- LuBi3O6 (space group Pc): DFT (r2SCAN) D_calc 9.57 g/cm3, cohesive energy of the solid 4.70 eV/atom
- cubic Li-Pd-Be compound LiPdBe2 (space group Fm-3m): DFT (r2SCAN) D_calc 5.12 g/cm3, formation energy with respect to competing phases 83 meV atom⁻¹, cohesive energy of the solid 3.59 eV/atom, total density of states (TDOS) at E_F 0.30 per eV per atom
- orthorhombic cesium tin oxide (Cs4SnO4) (space group Fddd): DFT (r2SCAN) D_calc 4.99 g/cm3, cohesive energy of the solid 3.55 eV/atom
- Be3AlTi4N7 (space group P3m1): DFT (PBEsol) D_calc 4.40 g/cm3, formation energy with respect to competing phases 55 meV atom⁻¹, total density of states (TDOS) at E_F 0.24 per eV per atom